r2SCAN+rVV10 gives an individual Ir ad-atom on Ir(111) whose topmost layer has one in four atoms replaced by Mg (remark: the added element's arrangement is assumed) a minimum adatom–Ir distance in the ground-state adsorption geometry of 2.45 Å, a zad − z_top(clean) at the lowest-energy site of 1.41 Å, a Bader charge at the preferred adsorption site of -0.30 e and a magnitude of the adatom's Hirshfeld magnetic moment (spin only) at the lowest-energy site of 0.72 Bohr magnetons.
r2SCAN+rVV10 predicts that one Cu atom adsorbed on two Ir monolayers grown pseudomorphically on Ru(0001) (remark: the program warned about an electronic state; the added element's arrangement is assumed) has a dTS(ad–Ir), shortest, lowest-barrier hop of 2.41 Å, an adatom z coordinate at the saddle point of the easiest hop, with the clean surface's topmost atom at z = 0 of 1.95 Å, a Bader charge in the transition state (TS) of the easiest hop of 0.32 e and a magnitude of the adatom's Hirshfeld magnetic moment (spin only) at the easiest hop's transition state of 0.00 Bohr magnetons.
r2SCAN+rVV10 gives an individual Cu ad-atom on Cu(111) whose topmost layer has one in four atoms replaced by Ir (remark: the added element's arrangement is assumed) a minimum adatom–Ir distance in the ground-state adsorption geometry of 2.39 Å, a zad − z_top(clean) at the lowest-energy site of 1.85 Å, a Bader charge at the preferred adsorption site of 0.17 e and a magnitude of the adatom's Hirshfeld magnetic moment (spin only) at the lowest-energy site of 0.00 Bohr magnetons.